Calculated properties

r2SCAN run on Be13C5N2 in C2, #5 finished: magnetization M = 0.00 μB per atom
r²SCAN+rVV10 run on CrS2 in P-3m1 finished: V/N = 17.2 Å^3/atom